Simulation summary

With RPBE, we obtain for Zn diffusion along the Σ11 (113)[1-10] symmetric tilt grain boundary in fcc Ir (remark: the same calculation in r2SCAN missed its lab check) a segregation energy from its most stable site in bulk Ir (negative if bound) of -0.23 eV.